DFT results

Experimentally, unstrained CdAs2 (tetragonal, I4122) has a hole mass of 0.094 m_e (single crystal, longitudinal, cyclotron resonance).
Task: estimate the DFT (PBEsol) result for CdAs₂ (I4₁22, #98) (-1.6% biaxial strain in the (100) plane) (remark: doubtful: the gap is so narrow that the bands may be inverted).
Answer: reciprocal of the direction-averaged inverse hole effective mass 0.177 m0

Task: estimate the r2SCAN meta-GGA result for Cd₃MgS₂Se₂ (Cmmm, #65) (+1% uniaxial strain along [010]).
Answer: distance from Mg to its farthest first-shell neighbor 2.785 Å and ⟨ε_⊥⟩ -0.271 %